Calculated properties

δ-tantalum(III) nitride
functional: DFT-r2SCAN
width of the photon-energy range with indefinite permittivity: 0.00 eV
C*ab: 2
color coordinate L*: 96
a*: 2
lowest principal plasma energy: 10.99 eV
second-largest principal plasma energy ħω_p as a fraction of the largest: 1